## InAlO3 in R3c
r2SCAN results
static k value: 12.9

## H₈NC₃Cl in P2₁/c
r2SCAN+D3(BJ)-ATM results
static k value: 4.0

## Pb₂KRbSb₂ in P3m1
PBEsol results
remark: doubtful
static k value: 16.2

## Cs₃Cl₂Br in P-6m2, +0.8% uniaxial strain parallel to [0001]
PBEsol results
static k value: 5.9

## Cd₂Mg₂CsAs₃ in Pmmm
PBEsol results
remark: doubtful
static k value: 18.6

## Ga₂HgS₂Se₂ in P1
PBEsol results
remark: doubtful
static k value: 12.5

## Li₆AsSb in P-6m2
LDA results
static k value: 12.2

## H-type La₂Si₂O₇, +0.75% uniaxial strain parallel to [010]
r2SCAN results
static k value: 14.1

## UNa₄O₅ in I4/m, +1.5% uniaxial strain parallel to [001]
r2SCAN results
static k value: 11.2

## vacancy-ordered double perovskite TiCs₂I₆
r2SCAN+D3(BJ)-ATM results
remark: doubtful
static k value: 8.9

## AuCs₅O₂Te in P4/mmm
PBEsol results
remark: doubtful
static k value: 10.9

## SiO2 in P21/c, -3% biaxial strain in the (001) plane
PBEsol results
static k value: 3.9
observed: unstrained SiO2 (amorphous, fused quartz): static permittivity 3.78 (at 1 kHz)

## PtNa₂S₂ in Immm
PBEsol results
static k value: 14.3

## ZnAg₂Ba₂O₂Se₂ in I4/mmm
r2SCAN+D3(BJ) results
remark: doubtful
static k value: 18.9

## NbScBa₂O₆ in Amm2, (010) in-plane biaxial strain of -4.5%
PBEsol results
remark: doubtful
static k value: 34.2
observed: unstrained NbScBa2O6 (phase not stated): static permittivity 35.7 (ceramic, microwave)

## CuAu-ordered GaInP₂ in P-4m2, +2.4% biaxial strain parallel to (001), zero out-of-plane strain
PBEsol results
remark: doubtful
static k value: 15.6

## GaInSc₂O₆ in R3
PBEsol results
static k value: 17.3

## GeSn₃O₈ in P2/m
PBEsol results
remark: doubtful
static k value: 13.4

## GaLaB₂O₆ in R-3
PBEsol results
static k value: 16.6

## NbPb₂AlO₆ in Amm2
PBEsol results
static k value: 178.9

## NiPt₂Hf₃Si₃ in P3m1
PBEsol results
static k value: 21.0

## YSeS in Cm
PBEsol results
static k value: 13.0

## V₂ZnCaO₇ in C2
PBEsol results
static k value: 14.1

## RbUO3Cl in P21/m, +3% uniaxial strain along [100], other dimensions held
PBEsol results
static k value: 11.4

## Sb₂InSe₄Cl in C2/m
PBEsol results
remark: doubtful
static k value: 62.1

## CaSrSiO₄ in Cmcm
PBEsol results
static k value: 17.0

## GaAl3P4 in Pmm2, -1.5% biaxial strain in the (100) plane
PBEsol results
remark: doubtful
static k value: 11.0

## AlAsO₄ in C222₁
PBEsol results
static k value: 4.6

## chalcopyrite InLiTe₂
PBEsol results
static k value: 10.0
observed: static permittivity 7.9 (tetragonal)

## Ac₂SH₄ in R-3m
PBEsol results
static k value: 13.4

## 4H-GeC, -4.5% uniaxial strain parallel to [0001]
r2SCAN results
static k value: 10.3

## ZrSr₂O₂Se₂ in I4/mmm
LDA results
static k value: 30.3